DFT results

## strontium rhodium phosphide (Sr2Rh7P6) [P-42_1m]
r2SCAN results
abs. cross section per particle volume (small sphere in water, 400–700 nm): 15 μm²/μm³
abs. cross section per particle volume (small sphere in water, 700–1350 nm): 4.7 μm²/μm³